Q: What does r2SCAN give for Mg2Pd3Sb (P-3m1) (+2.4% biaxial strain in the (0001) plane)?
A: The cell volume per atom is 17.1 A^3/atom.

Q: What does PBEsol give for CsErS2 (R-3m) (-1.2% biaxial strain in the (0001) plane)?
A: The cell volume per atom is 27.2 A^3/atom.

Task: estimate the PBEsol result for ordered In0.25Ga0.25Sc0.5N (No. 160).
Answer: cell volume per atom 13.8 A^3/atom

Q: What does r2SCAN give for NaAgF2 (P63/mmc)?
A: The cell volume per atom is 13.1 A^3/atom.